Calculated properties

r²SCAN+rVV10 gives Ni2Pr2I (Cmcm) a crystal density of 7.02 g cm⁻³.